| Crystal | Space group | System | Theory | Work function [eV] |
|---|---|---|---|---|
| hexagonal BaAu₅ | P6/mmm | (21-31) facet | r2SCAN+rVV10 | 3.9 |
| orthorhombic Li₄SrPt | Pmma | (102) facet | DFT (r2SCAN) | 2.8 |